Computed values

Si(100)-(2×1) with a monolayer of hydrogen (one H on every dimerized Si), reaction Si-H* + Si2H6 → Si-SiH3* + SiH4 (ligand exchange on a hydrogen-ended surface), slab area 1.18 nm² per cell | transition-state theory on HSE06-D3(BJ)//r2SCAN+rVV10 (remark: not checked against measurements) | log10 of the rate constant of crossing the barrier in s⁻¹ (from the adsorbed state, 300 °C) -6.7 | log10 of the rate constant of crossing the barrier in s⁻¹ (from the adsorbed state, 400 °C) -3.9